DFT results

| compound | space group | system | theory | avg. NN distance r_NN [angstrom] | distance from sulfur to the closest atom in its first coordination shell [angstrom] | maximum distance from S to its first-shell neighbors [angstrom] |
|---|---|---|---|---|---|---|
| trigonal ordered InSe0.875S0.125 | P3m1 | shear strain of +2.25% between the [11-20] and [0001] directions | PBE+D3(BJ) | 2.644 | 2.568 | 2.569 |